Computed values

Calculations on Zn₃K₂O₄ (C2/c, no. 15) (at a temperature of 300 K) with r²SCAN yield a lattice thermal conductivity along the a axis within a single 100 nm grain of 1.8 W/(m K), a b-axis lattice thermal conductivity of a single 100 nm grain of 1.9 W/(m K) and a κL ∥ c (within one 100 nm grain) of 2.9 W/(m K).
With r2SCAN+rVV10, we obtain for RbGeBr₃ (Pna2₁, no. 33) an average phonon frequency of the Rb atoms of 61 cm-1, an average phonon frequency of the Ge atoms of 134 cm-1 and an average phonon frequency of the Br atoms of 82 cm-1.
With r²SCAN, we obtain for Ba2BiVO6 (Cmc21) a dominant Raman mode frequency of 840 cm-1, a percentage share of the strongest Raman line in the spectrum's area of 15, a Raman scattering efficiency of the most intense mode of 110 ×10⁻⁹ per cm per sr, a total Raman scattering efficiency S of 720 ×10⁻⁹ per cm per sr and an average electronic dielectric constant of 3.61.
Calculations on Sr2Sn3O8 (C2/m) with r²SCAN yield a strongest IR peak position of 368 cm-1, an integrated IR intensity (strongest peak) of 1665 km/mol, an infrared intensity sum of 7576 km/mol and a wavenumber of the highest-lying longitudinal polar phonon of 643 cm-1.